First-principles data

crystal, space group, theory, bulk modulus [GPa]
Ga₂AlB₂Sb₅, Cm, MACE-MPA-0 (machine-learned potential), 61